Calculated properties

r2SCAN gives Cs2YbF5 [C2/m] an E_f of -3.6 eV/atom.
r²SCAN+rVV10 gives bromide of Millon's base (Hg2NBr) an E_f of 0.1 eV/atom. When Hg2NBr (phase not stated) is measured, the formation enthalpy is 15 kcal/mol.
r2SCAN gives KOsTeO6 [P312] an E_f of -1.3 eV/atom.
r2SCAN gives Sr2IrPtZn6 [Fm-3m] an E_f of -0.4 eV/atom.
r2SCAN predicts that PuRhHg [Cmcm] has an E_f of -0.5 eV/atom.
r2SCAN gives Ir2MoAl [P4/mmm] an E_f of -0.7 eV/atom.
r²SCAN+rVV10 predicts that Ba2PtAuN [P4/mmm] has an E_f of -0.8 eV/atom.
r2SCAN gives Ac3Mn2PuN6 [C2/m] an E_f of -1.1 eV/atom.
r²SCAN+rVV10 gives Sr2SnS4 [Cmmm] an E_f of -1.6 eV/atom.
r²SCAN+rVV10 gives AuGaTe [P21/c] an E_f of -0.2 eV/atom.
r2SCAN gives TaMo3 [Cmmm] an E_f of -0.1 eV/atom.
r²SCAN+rVV10 gives Rb3NdDy2S6 [C2/m] an E_f of -2.2 eV/atom.